r²SCAN+rVV10 predicts that the reaction AlI* + F* + HI(g) → AlI2* + HF(g) at a top Al atom (originally bonded to 4 F and 2 O) on amorphous form of AlOF (1.39 nm² cell of a rebuilt version of the surface) (remark: not checked against measurements; a state may be metastable; one site of one small amorphous model) has a reaction energy of the ligand's uptake of 0.79 eV.
r2SCAN predicts that polar orthorhombic HfO<sub>2</sub> whose cation sites are 12.5% Al and 6.25% Si, with 3.12% of the O sites vacant to compensate (cell and ions relaxed to zero stress, single Hf<sub>26</sub>Al<sub>4</sub>Si<sub>2</sub>O<sub>62</sub> SQS cell, single-domain state, 1 along the long axis, 3 along P measured from the fluorite phase) (remark: not checked against measurements; uncertain, as one strain is very soft) has a piezoelectric constant d33 of -3.2 pm/V, a piezoelectric constant d31 of -3.4 pm/V, a piezoelectric constant d32 of -2.0 pm/V, a piezoelectric constant d15 of -10.2 pm/V and a piezoelectric constant d24 of 12.5 pm/V.
HSE06 on r²SCAN geometries gives an O atom (bonded to 1 In and 2 Ga; 3.48 Å from the defect) at an O vacancy holding one H (charge -1; as H on metal; the missing O was bonded to 3 Ga; nearest metals Ga at 1.9 Å, Ga at 2.0 Å, Ga at 2.6 Å, Ga at 3.2 Å and Ga at 3.4 Å) in amorphous ternary oxide containing indium and gallium in a mole ratio of 1 to 5 (remark: such values missed their lab check; a learned potential made the glass; metals trap two of the electrons, and in HSE06 such forms are almost never as stable as charge +1) a quadrupole coupling C_Q of ¹⁷O of 5.72 MHz.
optB88-vdW//rev-vdW-DF2 predicts that CHICO adsorbed on Ru(0001) (remark: the same calculation in rev-vdW-DF2 missed its lab check; some starts fell apart, so it may be short-lived) has an adsorption energy (negative if bound) of -3.15 eV and a formation energy (against H2O(g), CH4(g), HI(g) and H2(g)) of 1.35 eV.
PBEsol predicts that perovskite-phase LaScO<sub>3</sub> ((110) epilayer with 0% biaxial strain, sp. gr. P-1, pseudocubic a ≤ b) (remark: not checked against measurements) has a lattice constant a of 4.021 Å, a lattice constant b of 4.031 Å, a lattice constant c of 4.027 Å, a volume per formula unit of 65.26 Å³, a mean bond angle at the anions that join octahedra of 148.1 degrees and a largest deviation of a cell angle from 90° of 0.6 degrees.
r²SCAN+rVV10 gives a free-standing (010) film of 4 cation layers cut from polar orthorhombic (Pca21) HfO2 (polar axis c, with 2 H2O taken up on each face per 26 Å² cell) (remark: the same calculation in HSE06 missed its lab check; sensitive to the arrangement of H; the k-mesh can miss a band edge) an ionisation energy (from the bulk band edge, mean of both faces) of 7.26 eV.
r2SCAN gives Mg substituting for Si in a stack of amorphous SiO<sub>2</sub> sandwiched between Mo(110) electrodes, with 1.8 nm⁻² of excess O (N = 8.9×10¹³ cm⁻², a-SiO<sub>2</sub> site coordinated to 4 O, 3.2 Å from the electrode's outermost plane at interface 1) (remark: one site in one model; includes another atom's leaving its site) a number of Bader electrons that the electrode gains from the defect of -1.20, a length of the Mg atom's shortest bond, to O of 1.84 Å and a Bader charge of the Mg atom of 1.76 e.
ωB97X-D3(BJ) gives gaseous Sr(C5Me5) (name: (pentamethylcyclopentadienyl)strontium) a Sr-C distance (center to ligand) of 2.722 Å.